Computed values

hexagonal BN, silicon atom occupying a boron lattice site, at the measured lattice, charge +1 by DFT-r2SCAN (remark: such values missed their lab check) → initial-state N 1s core-level binding-energy shift relative to the perfect crystal, averaged over 3 atoms 1.7 Å from the defect center 0.87 eV, defect-induced change in the 1s binding energy of one nitrogen atom 2.0 Å from the center of the defect (initial-state model, relative to the perfect crystal) 2.75 eV, initial-state N 1s core-level binding-energy shift relative to the perfect crystal, averaged over 2 atoms 3.0 Å from the defect center 0.92 eV, initial-state N 1s core-level binding-energy shift relative to the perfect crystal, averaged over 4 atoms 3.5 Å from the defect center 1.08 eV
H-covered Si(001)-2×1, with one C atom in the nearest like top site that isn't bonded to the site, reaction H* + H* → H2(g) (recombinative desorption) at the two atoms of one dimer (Si-H and Si-H), 2.36 nm² cell by r2SCAN+rVV10 → d(H–H) at the TS (bond formed) 0.95 Å, transition-state interatomic distance of the Si–H bond broken in the reaction, smaller of two values 1.69 Å, R(Si-H) in the transition-state geometry, longer of the two bonds broken 2.15 Å, lower-bound estimate of the transition structure's imaginary frequency 780 1/cm
clean (100)-oriented TiN surface, chlorotrimethylsilane adsorbed, 1.16 nm² cell, gas at 10 Pa by transition-state theory on rev-vdW-DF2//r2SCAN+rVV10 (remark: not checked against measurements; its electronic state is in doubt) → base-10 logarithm of the equilibrium fractional coverage of the intact adsorbate at 250 °C, without reactions -7.3
one W atom filling a monovacancy 4.7 Å beneath the Al(111) surface by RPBE on rescaled rev-vdW-DF2 geometries (remark: the same calculation in rev-vdW-DF2 missed its lab check on pure metals) → substitutional formation energy E<sub>form</sub> (W supplied by solid tungsten, Al removed to solid aluminum) -0.36 eV
acidic Si–N hydrolysis (cluster: Si(OH)<sub>3</sub>-N(CH<sub>3</sub>)<sub>2</sub>, model for: SiCN, etchant: aq. H<sub>3</sub>O⁺), 3 further explicit waters, etchant at 1 mol/L, associative path by LC-ωPBE-D3(BJ)/SMD//B3LYP-D4 (remark: this method missed its lab check) → Gibbs free energy of the reactant complex relative to the separated reactants at 25 °C -23.1 kJ mol⁻¹, Gibbs energy of activation Δ‡G for TS1 measured from the isolated reactants (formation of the Si-O bond, 25 °C) -10.1 kJ mol⁻¹, ΔG(INT) vs. separated reactants (adduct, 25 °C) -17.5 kJ mol⁻¹, Gibbs free energy of TS2 (Si–N bond cleavage with 4 H transfers) relative to the separated reactants at 25 °C 7.0 kJ mol⁻¹, G(product complex) − G(separated reactants) at 25 °C -93.8 kJ mol⁻¹
HF<sub>2</sub>⁻-mediated Si–O bond breaking with NH<sub>4</sub>⁺ participation in the SiO<sub>2</sub> model compound Si(OH)F<sub>2</sub>-OSi(OH)<sub>3</sub> in water, 3 further explicit waters, etchant at 1 mol/L, its parts already together, associative path by LC-ωPBE-D3(BJ)/SMD//B3LYP-D4 (remark: this method missed its lab check) → ΔG(isolated reactants → Si–O cleavage TS4) at 25 °C 13.2 kJ mol⁻¹, G(product complex) − G(separated reactants) at 25 °C -10.7 kJ mol⁻¹
hydrogen-passivated Si(100)-2×1 surface with one hydrogen atom on each dimer atom, etch step (*Si)2(*SiH)SnH + HCl(g) → (*Si)2SnHCl + *SiH2 (HCl breaking the Sn-Si dimer bond; Sn in place of the reacting Si atom), 1.18 nm² cell by transition-state theory on rev-vdW-DF2//r2SCAN+rVV10 (remark: r2SCAN+rVV10 missed its lab check on barriers) → log10 of the forward rate per vacant site (s⁻¹) from the gas at a reactant partial pressure of 1 Torr and 25 °C -11.9, log10 of the forward rate per vacant site (s⁻¹) from the gas at a reactant partial pressure of 1 Torr and 250 °C -5.4, log10 of the forward rate per vacant site (s⁻¹) from the gas at a reactant partial pressure of 1 Torr and 600 °C -1.7, log10 of the rate constant in s⁻¹ for passage from the adsorbed state through the TS at 25 °C -5.3
amorphous Si4O5N2, reaction Si-N + HF → Si-F + H-N of one molecule with one Si-N bond, at one 1.62 Å bond picked for a low transition state, with the attacked Si bonded to 4 N, and the leaving N to 2 Si at an angle of 142° to the bond, before the molecule comes by r2SCAN+rVV10 (remark: a learned potential made the glass) → net atomic charge on the attacked Si (Bader) 3.09 e, AIM charge on the departing nitrogen atom -2.23 e